DFT results

DFT-PBEsol gives Hf_Bi in bismuth orthoborate (BiBO3) (P21/c) (1 in 8) a cell spin magnetic moment of 1 μB and a maximum site-projected spin moment of 0.188 μB.
r2SCAN+D3(BJ) gives P_S (3-fold site) in H2 Na1 O4 S2 (C2) (1 in 8) a cell spin magnetic moment of 1 μB and a maximum site-projected spin moment of 0.263 μB.
DFT-PBEsol predicts that Cl_S in Al1 Cu2 Ga1 S4 (I-42m) (1 in 16) (remark: doubtful) has a cell spin magnetic moment of 0.111 μB and a maximum site-projected spin moment of 0.028 μB.
DFT-PBEsol gives O substituting for H (next to 2 K and 4 Rb) in Rb3KH4 (Pm-3m) (1 in 16) (remark: doubtful: the moment doesn't fit the electron count, so bands are partly filled on this k-mesh) a cell spin magnetic moment of 0.569 μB and a maximum site-projected spin moment of 0.487 μB.
rVV10 predicts that neutral Ni_V in F12 Ni1 V2 (P-1) (45-atom cell) has a cell spin magnetic moment of 7 μB and a maximum site-projected spin moment of 1.813 μB.
SOGGA predicts that neutral Va_K (site 2 of 2) in Hf5 K4 O12 (P-3m1) (42-atom cell) (remark: doubtful: the moment doesn't fit the electron count, so bands are partly filled on this k-mesh) has a cell spin magnetic moment of 0.750 μB and a maximum site-projected spin moment of 0.172 μB.
DFT-PBEsol predicts that As_Te in Cd8 S5 Se1 Te2 (Pmm2) (1 in 4) (remark: doubtful) has a cell spin magnetic moment of 0.333 μB and a maximum site-projected spin moment of 0.111 μB.
DFT (LDA) gives a neutral F vacancy (site 2 of 3) in CrOF3 (P41) (40-atom cell) a cell spin magnetic moment of 9 μB and a maximum site-projected spin moment of 1.946 μB.
PBE0 predicts that Nb_Ge in Ag2 Ge1 Te3 (Cc) (1 in 6) has a cell spin magnetic moment of 1 μB and a maximum site-projected spin moment of 0.689 μB.
DFT-r2SCAN gives Br_Te (site 3 of 3) in Ag3 Te4 V1 (Pmn21) (1 in 16) a cell spin magnetic moment of 1.007 μB and a maximum site-projected spin moment of 1.597 μB.
DFT (LDA) predicts that P_O (site 2 of 2) in orthorhombic strontium zirconate (Pnma) (1 in 24) has a cell spin magnetic moment of 1 μB and a maximum site-projected spin moment of 0.644 μB.
N12 predicts that neutral Va_Sc in Al1 Ni1 O4 Sc1 (Imma) (28-atom cell) (remark: not the ground state) has a cell spin magnetic moment of 5 μB and a maximum site-projected spin moment of 0.929 μB.